Cu(111) (clean surface), RuO4 adsorbed on a full inhibitor layer of butylphosphonic acid (bound by BuPO3H2 → PC4H10O3* + ½ H2; 5.4 per nm²), less one molecule per cell,, 1.48 nm² cell | r2SCAN+rVV10 (remark: not checked against measurements; it binds more strongly between the inhibitors; the adsorbed precursor is ionized, so this holds only at about one per cell; the reference layer relaxed to a lower form) | adsorption energy of the intact molecule, negative when bound -0.88 eV
one Pt atom on free-standing pristine monolayer h-BN, at 4% biaxial tension | HSE06+rVV10 on r2SCAN+rVV10 geometries (remark: the same calculation in r2SCAN+rVV10 missed its lab check) | binding energy at the most stable site, relative to the free atom (positive = bound) 1.84 eV | relative energy of the permeation transition state (reference: isolated atom) 3.02 eV
amorphous SiO2 with 4.1 OH/nm², reaction O-[C5H13O2Si]* + Ru(EtCp)(dmpd) → O-Ru(EtCp)* + [C5H13O2Si]dmpd (Ru(EtCp)(dmpd) = (2,4-dimethylpentadienyl)(ethylcyclopentadienyl)ruthenium) at a full inhibitor layer of trimethoxy(propyl)silane (bound by Si(nPr)(OMe)3 + H* → SiC5H13O2* + CH4O; 2.8 per nm²), less one molecule per cell,, 1.45 nm² cell | ωB97M-V//r2SCAN+rVV10 (remark: not checked against measurements; one patch of a glass that a learned potential made; the slab has a lower form) | reaction energy with the products still adsorbed, referenced to the separated reactants 1.83 eV
single Ge_Si defect 2.7 Å beneath the Si-terminated IrSi(011) surface, axes b < a < c | RPBE on rescaled rev-vdW-DF2 geometries (remark: the same calculation in rev-vdW-DF2 missed its lab check on pure metals) | E_sub (Ge replacing Si, solid Ge and Si as references) 0.88 eV | segregation energy E_seg with respect to the same type of site at a depth of 4.5 Å (negative if this site is favoured) 0.03 eV
Al-substituted rutile TiO2 (8-f.u. supercell, 2 Al_Ti, 1 oxygen vacancy), lowest arrangement found, (110) film clamped to the lattice of MoO2, space group P1 | r2SCAN+rVV10 (remark: not checked against measurements) | average bond length dav of Al 1.813 Å | minimum bond length around Al 1.745 Å | effective number of neighbours coordinating aluminum 4.6 | maximum deviation of aluminum from its ideal crystallographic position 0.47 Å | average bond length dav of Ti 1.907 Å | minimum bond length around Ti 1.730 Å
AsIn, substitutional silicon on the indium site (Si_In), charge +1, no free-carrier scattering, 1e20 defects/cm³, 300 K, relaxation-time approximation | HSE06 (partly with r2SCAN force constants) + T-matrix and Boltzmann transport (remark: the same calculation in r2SCAN missed its lab check on dopants that give free carriers; the defect's scattering is probably a little low) | frequency below which phonons contribute 50% of κL 1.0 THz | phonon mean free path at 50% cumulative thermal conductivity 440 nm
(-111) face of bare monoclinic HfO2, ordered monolayer of the alcohol C10H5F17O (R-OH → RO* + H*, R = 1H,1H,2H,2H-perfluorodecyl, H* on a surface anion), 3.44 molecules per nm², 3 per cell | rev-vdW-DF2 (remark: this kind of calculation missed its lab check; such tilts were far too large; protons moved, so the layer isn't quite the equation's product) | mean polar angle of the tail axes w.r.t. the surface normal 33 °
a parallel bilayer of BN in Ab Bc stacking, sites lettered from the bottom, anions in capitals, in an applied vertical field D/ε0, positive upward, atoms held fixed | r2SCAN+rVV10 (remark: not checked against measurements) | αzz/ε_0 (out-of-plane electronic polarizability per area, from the slope of potential step vs. field) 4.12 Å
Al in place of Hf paired with a vacancy of O at the 180° domain wall on (010) in polar orthorhombic (Pca21) HfO2, with the tetragonal pattern reversed and the polar layers in register, which is locally Pbca, charge +1, defect at (0, 0, 0) and (-0.25, -0.25, -0.25) of the non-polar parent's cell, 3-fold O site, one defect per 53 Å² of wall | r2SCAN on r2SCAN+rVV10 geometries (remark: not checked against measurements; the defect partly reverses its neighbours; the defect changes its form as the wall passes; uncorrected for its images' field, which can attract the wall) | abs(ΔE) between the two domains 0.232 eV
reaction Ni(acac)* → Ni(CH3C(O)CHC(CH2)O)* + H* on Ni/Si-terminated NiSi(111), acac: acetylacetonate | harmonic transition-state theory on optB88-vdW//rev-vdW-DF2 (remark: the same calculation in rev-vdW-DF2 missed its lab check on barriers; the barrier may be far too high, as the path may not begin at the reactant's lowest pose) | log10(kf/s⁻¹) at 200 °C 1.6 | log10(kf/s⁻¹) at 300 °C 3.5 | log10(kf/s⁻¹) at 400 °C 4.9 | log10 kb (s⁻¹ per site, unit coverages) at 300 °C 1.8
amorphous mixed oxide of indium, gallium and zinc in the atomic proportions 2:2:1, In atom (bonded to 6 O at 2.07 to 2.34 Å), defect-free, quenched sample 1 | r2SCAN with semicore states (remark: such values missed their lab check, which had only other elements; a learned potential made the glass; the sign means little, as η is near 1) | ¹¹⁵In quadrupole coupling C_Q (eQV_zz/h) -179 MHz
Sn at an Ta site in a-Ru50Ta50, mean over sites | RPBE on r2SCAN geometries (remark: the same calculation in r2SCAN missed its lab check; a learned potential made the glass; only 2 sites gave a value; sites were chosen for an easy hop of the host's atom) | activation energy of the vacancy hop relative to that of Ta itself (difference in barriers minus vacancy binding) -0.74 eV
bare cobalt (0001) substrate, band of the twist of CH2 bonded to C and S (mixed with the rock of CH3 bonded to C; the lower in wavenumber of 2 such; one mode per cell) at the reacting site after the step EtSH → SEt* + H* (EtSH dissociates at a bond to H), 0.8 nm² cell | rev-vdW-DF2 (remark: such values missed their lab check in r2SCAN+rVV10; the product may have lower forms) | harmonic frequency 967 cm⁻¹
otherwise H-covered Ge(110), band of the Ge-H stretch of GeH bonded to three Ge (3 modes per cell) at the reacting site after the step Si2H6(g) → Si2H5* + H* (at two bonded surface atoms (bare Ge and bare Ge)), 1.4 nm² cell | DFT (PBEsol) (remark: the product may have lower forms) | average interatomic distance in the bonds that stretch 1.553 Å
Ca4Ge3Ni4 (Cmcm), r2SCAN structure, axes a < b < c | r2SCAN meta-GGA | product of bulk resistivity and electron mean free path for current along a, with constant mean free path 11.1 ×10⁻¹⁶ Ω m² | (ρ₀λ)_b, constant mean free path 183 ×10⁻¹⁶ Ω m² | c-axis ρ₀λ figure of merit in the constant-mean-free-path approximation 22.8 ×10⁻¹⁶ Ω m² | resistivity-mean free path product ρλ in the constant-λ approximation (from the orientationally averaged conductivity) 21.5 ×10⁻¹⁶ Ω m²
an O vacancy near the interface of Al2O3 on cation-terminated In0.5Ga0.5As(001), 0.1 Å into the In0.5Ga0.5As from interface 1, the upper cation-terminated (001) face of In0.5Ga0.5As against Al2O3, total charge 0, reaction: the O vacancy + H2 → 2 H on its cations | HISS (remark: one path at one site in one model; an end point may not be fully relaxed; not checked against measurements) | barrier for the forward reaction 2.16 eV | backward barrier 0.99 eV | energy of reaction (final minus initial state) 1.16 eV
aqueous Si–N bond cleavage in SiF3-NHSiH3 (Si3N4 cluster model) by H2O with the assistance of H3PO4, 3 further explicit waters, etchant at 1 mol/L, associative path | DLPNO-CCSD(T)/CBS//B3LYP-D4 plus ωB97M-V/SMD solvation (remark: this method missed its lab check; in ωB97M-V/SMD it lies below a neighboring minimum, so is no barrier from that side) | ΔG‡ of TS4 (H transfer) measured from the separated reactants at 25 °C -14.2 kJ mol⁻¹
the reaction CHNH2* → CNH2* + H* on Al-terminated RuAl(100) | optB88-vdW//rev-vdW-DF2 (remark: the same calculation in rev-vdW-DF2 missed its lab check) | barrier height from the adsorbed reactant to the transition state 1.06 eV
hcp Zn (P63/mmc), r2SCAN structure | LAK + Boltzmann transport with a constant relaxation time (remark: the same calculation in r2SCAN missed its lab check on Hall coefficients for a constant mean free path; a component's sign depends on the scattering that is assumed) | ordinary Hall coefficient R0 at 295 K in a weak field parallel to a (negative for electron-like carriers) -0.603 ×10⁻¹⁰ m³/C | ordinary part of the weak-field Hall coefficient at 295 K for H//c (RH < 0 if electron-like) 2.56 ×10⁻¹⁰ m³/C | direction-averaged initial slope dρ_H/dB of the ordinary Hall resistivity at 295 K (negative if electron-like) 0.451 ×10⁻¹⁰ m³/C
amorphous Si3N4 with 4.3 NH2 and 4.3 NH per 100 Å² of surface, reaction N-H* + MoO2Cl2 → N-MoO2Cl* + HCl at a full inhibitor layer of 2,2,6,6-tetramethyl-3,5-heptanedione (enol) (bound by Hthd + NH2* → C11H19O2* + NH3; 1.7 per nm²), 1.16 nm² cell, gas at 10 Pa | transition-state theory on r2SCAN+rVV10 (remark: not checked against measurements; from a constrained structure, not a true saddle; its edge-sharing tetrahedra may be unusually reactive; one patch of a glass that a learned potential made; the slab has a lower form; with estimated vibrations) | log10 of the site-normalized net reaction rate in s⁻¹ at 250 °C, with competing channels neglected -12.6 | log10 of the site-normalized net reaction rate in s⁻¹ at 400 °C, with competing channels neglected -9.8 | log10 of the site-normalized net reaction rate in s⁻¹ at 550 °C, with competing channels neglected -8.0
InGaZnO4 (amorphous, quench rate = 270 K/ps), Ga atom (bonded to 4 O at 1.78 to 1.90 Å), defect-free, quenched sample 5 | r2SCAN meta-GGA (remark: such values missed their lab check; a learned potential made the glass) | ⁷¹Ga quadrupole coupling constant (C_Q) -21.8 MHz | asymmetry parameter of the nuclear quadrupole interaction 0.46
180° domain wall on the (10-10) plane in wurtzite Al0.500Mg0.250Zr0.250N, the zigzag inversion boundary IDB*, one random arrangement of 216 sites | r2SCAN+rVV10 | a_single-domain 3.326 Å | c_single-domain 5.018 Å
gas-phase dissociative electron attachment e⁻ + InEtCl → InEt + Cl⁻ | B2GP-PLYP-D3(BJ)//ωB97X-D3(BJ) (remark: not checked against measurements) | 0 K thermochemical threshold energy -0.67 eV
gas-phase reaction In(NHtBu)3 → In(NH2)(NHtBu)2 + Me2C=CH2 | PBE0-D3(BJ) (remark: not checked against measurements) | reaction enthalpy at 298 K 68.4 kJ mol⁻¹ | ΔS(298 K, 1 bar) for the reaction 198 J/(mol K)
the reaction SiH* → H* + Si* on Ni-terminated δ-Ni2Si(100) (axes b < a < c) | rev-vdW-DF2 (remark: this method missed its lab check) | barrier height from the adsorbed reactant to the transition state 0.22 eV
AlAu2Ti (Fm-3m) | LAK (remark: not checked against measurements; the lattice has imaginary phonons at 295 K in one or more functionals) | SF, summed over both spins 22.8 Å⁻² | ⟨vF⟩ 6.06 ×10⁵ m/s | DOS at EF 0.399 states/(eV atom)
gaseous CrCp, name: (cyclopentadienyl)chromium | ωB97M-V//ωB97X-D3(BJ) | vertical IP 6.41 eV | first adiabatic ionization energy 6.26 eV
electron-impact ion-pair formation from gas-phase AsCl2Br giving AsClBr⁺ and Cl⁻ | CCSD(T)//ωB97X-D3(BJ) (remark: not checked against measurements) | 0 K thermochemical threshold energy 8.05 eV
amorphous indium gallium oxide with an atomic In:Ga ratio of 3:1, O atom (bonded to 1 In and 2 Ga; to 2 In and 2 Ga without the defect; 2.62 Å from the defect) at an O vacancy (charge 0; the missing O was bonded to 1 In and 2 Ga; nearest metals Ga at 1.5 Å, In at 1.9 Å, Ga at 2.4 Å, Ga at 2.7 Å and Ga at 3.5 Å) | r2SCAN meta-GGA (remark: not checked against measurements; a learned potential made the glass; with the core hole its sign may differ) | initial-state O 1s core-level shift (CLS) from the mean O binding energy in the defect-free film 0.74 eV | O 1s BE shift (initial state only, same atom, defective minus pristine) 0.27 eV
HfO2:(Ga,Nb) in the polar Pca2₁ phase, on 12.5% and 12.5% of cation sites respectively, stress-free, one quasi-random Hf24Ga4Nb4O64 cell, uniform polarization reversal with oxygen crossing the cation planes, through Pbcm | r2SCAN+rVV10 | transition-state volume per cation 31.65 Å^3 | calculated VBM–CBM gap (at the transition state) 3.4 eV
tetragonal BaO3Ti, substitutional ruthenium on the barium site (Ru_Ba) | r2SCAN meta-GGA (remark: the perfect host is probably unstable at 0 K) | nearest-neighbor Ru-O distance (charge state +6) 1.62 Å | Δr(Ru) from the lattice site, q = +6 1.07 Å | nearest-neighbor Ru-O distance (charge state +4) 1.62 Å | Δr(Ru) from the lattice site, q = +4 1.07 Å | nearest-neighbor Ru-O distance (charge state +2) 1.94 Å | Δr(Ru) from the lattice site, q = +2 1.17 Å
reaction Co(acac)2(g) + Si2H6(g) → CoSi2(s) + CH3CHCHC(CH3)O(g) + CH3CCH(g) + HCHO(g) + CO(g) + 2 H2(g) + H2O(g), acac: acetylacetonate | r2SCAN+rVV10//rev-vdW-DF2 (remark: this method missed its lab check, putting depositions too far uphill) | reaction energy from total electronic energies 2.95 eV | reaction Gibbs energy at 200 °C with all gaseous species at partial pressures of 1 bar -0.81 eV | reaction Gibbs energy at 300 °C with all gaseous species at partial pressures of 1 bar -1.54 eV | reaction Gibbs energy at 400 °C with all gaseous species at partial pressures of 1 bar -2.26 eV